Computed values

According to PBEsol ΔSCF on r²SCAN geometries, Mg on Ga's site next to Te on As's site in zinc-blende GaAs (space group F-43m) (charge 0, atom: Te with 3 Ga at 2.65 Å and 1 Mg at 2.75 Å, part of the defect) (remark: such values missed their lab check, which had only other elements; one k-point can split like atoms by about 0.3 eV) has a Te 3d BE shift referenced to the tellurium-on-arsenic defect with charge +1 of -0.44 eV.

At the HSE06 ΔSCF on r²SCAN geometries level, scandium replacing cadmium (ScCd) in zinc-blende CdTe (charge +1, atom: Te with 1 Sc at 2.81 Å and 3 Cd at 2.90 Å, 2.8 Å from the defect) (remark: such values missed their lab check, which had only other elements) shows a Te 3d core-level binding energy shift from the defect-free crystal of 0.40 eV.